First-principles data

DFT-LDA run on InGaSeTe (space group P3m1), P substituting for Te (next to 3 In), 25% P (remark: doubtful) finished: total magnetic moment per cell = 0.119 Bohr magnetons, maximum site-projected spin moment = 0.044 Bohr magnetons
DFT (PBEsol) run on cubic Hg3PbS4 (space group Pm-3m, no. 221) (remark: doubtful: the cell and its end members may not have kept one structure) finished: PbS–HgS mixing energy (Fm-3m endmembers as reference) = 16.77 meV/atom
DFT (PBE) run on CuAu-ordered Ga0.5Al0.5As, neutral arsenic vacancy defect, 32-atom simulation cell, with respect to the elemental phases finished: formation energy = 3.61 eV
r2SCAN meta-GGA run on zinc-blende InSb (space group F-43m), (110) surface, 13.7 Å film finished: ionization potential = 4.74 eV [experiment: ionisation energy = 4.84 eV (single crystal, (110) face, 1x1 surface)]
PET-MAD-S 1.6 (machine-learned potential) run on orthorhombic LiCd5Ag6Sn4 (space group Fmm2, no. 42) (remark: doubtful: it relaxed to a cell whose proportions differ from the given one's by over 8%) finished: volume per atom = 20.4 Å³/atom
PBE+D3(BJ) run on hexagonal indium monosulfide (space group P6_3/mmc, no. 194), isolated sheet, 2-layer finished: cleavage energy = 0.30 J m⁻²
MACE-MPA-0 (machine-learned potential) run on tetragonal Hf2ZrCN2 (space group I4/mmm, no. 139) finished: K_0 = 275 GPa
r2SCAN meta-GGA run on cubic hafnium phosphide (space group Fm-3m, no. 225) finished: density of states within about 0.2 eV of the Fermi energy = 0.403 states/eV per atom, Fermi-surface average of v_F = 9.134 10⁵ m/s
r2SCAN meta-GGA run on Fe, (001) film, about 14 Å thick, with Cu for the outermost Fe finished: magnetic moment = 1.98 Bohr magnetons per atom
DFT (PBEsol) run on tetragonal ordered Zr0.5Hf0.5C (space group P4/mmm, no. 123) finished: volume per atom = 12.5 Å³/atom
PET-OMat-S+D3(BJ) (machine-learned potential) run on hexagonal cadmium telluride, substitutional indium on the cadmium site, 1 out of 18 finished: substitution energy = 0.43 eV
DFT-LDA run on monoclinic ordered Hf0.5Ti0.5NBr0.75Cl0.25 (space group Pm, no. 6) (remark: doubtful: it includes the strain energy of another functional's geometry) finished: E_f = -1.90 eV/atom
rev-vdW-DF2 run on AlSe (space group C2/m), sheet, 2 layers finished: EA = 3.72 eV
DFT-LDA run on tetragonal Na3In(100) (space group I4/mmm, no. 139), 9.7 Å slab finished: work function φ = 2.92 eV
rVV10 run on SnMgTiTe4 (space group R3m), sheet, 1 layer finished: E_f = -0.40 eV/atom
RPBE run on Co (space group Fm-3m) finished: magnetic moment = 1.59 Bohr magnetons per atom [experiment: saturation moment per atom = 1.7 μB (fcc, bulk phase value)]